First-principles data

Formula & Space group & Case & measured & Method & Remark & Formation energy [eV/atom] \\
\hline
MoS₈TaW₂ & Pmm2, no. 25 & - & - & LDA & doubtful: it includes the strain energy of another functional's geometry & -1.08 \\
indium monoselenide & Pnnm, no. 58 & started as P21/c & InSe (rhombohedral, R3m): formation enthalpy -0.6115 eV/atom (298 K) & MACE-MPA-0 (machine-learned potential) & doubtful: it relaxed to a cell whose proportions differ from the given one's by over 8% & -0.48 \\
Ge₂Ni₃PtSi₂ & Pm, no. 6 & - & - & PBE & - & -0.44 \\
Zn5S3Se2 & R3m & - & - & PBE & - & -0.75 \\
sarcopside-type Ni₃O₈P₂ & - & - & - & PBE+U & - & -2.13 \\
B₂NSb & P-4m2, no. 115 & - & - & PET-OMAD-S (machine-learned potential) & - & 0.52 \\
CHfNW & Pmn2₁, no. 31 & - & - & LDA & - & -0.77 \\
Co₂NiSi₆ & P-3m1, no. 164 & - & - & r2SCAN & doubtful: it includes the strain energy of another functional's geometry & -0.43 \\
CoSb2 & Pa-3 & - & CoSb2 (P21/c): formation enthalpy -54 kJ/mol, or -0.187 eV/atom (298 K) & PET-OMat-S (machine-learned potential) & - & -0.03 \\
Pt₂Si₃W & Pmc2₁, no. 26 & - & - & PET-OMat-S (machine-learned potential) & - & -0.50 \\
B₃GaN₂P₂ & Cm, no. 8 & - & - & r²SCAN+D3(BJ) & - & -0.30 \\
Bi₂Sb₂Se₃Te₃ & Cm, no. 8 & - & - & PET-OMat-S+D3(BJ) (machine-learned potential) & - & -0.24 \\
GeLi₂O₆W & P4/m, no. 83 & - & - & WC & doubtful: it includes the strain energy of another functional's geometry & -1.97 \\
HfO₈SiZr₂ & I-4, no. 82 & - & - & PBE & doubtful: it includes the strain energy of another functional's geometry & -3.25 \\
NbSi5C6 & P3m1 & - & - & PET-OMat-S (machine-learned potential) & - & -0.11 \\
CaAgMnF6 & C2/c & - & - & PBE+U & - & -2.90 \\